formula & space group & theory & remark & result \\
\hline
ZrTi2Si & P42/n & r²SCAN & - & net magnetic moment μ 0.00 μ_B/atom \\
K2Co(SeO4)2·2H2O & P-1 & r²SCAN+U & - & B_0 34 GPa \\
Sb5O7F9 & P1 & HSE & - & calculated energy band gap 3.93 eV \\
CaAg4O3 & P63/mmc & r²SCAN & the magnetic order is undecided & maximum atomic magnetic moment μ_max 0.23 μ_B; saturation magnetization 0.04 T; spin polarization ratio at the Fermi energy (absolute value) 52 %; energy gain of the FM state over the most stable alternative spin configuration 0.0 meV per magnetic atom \\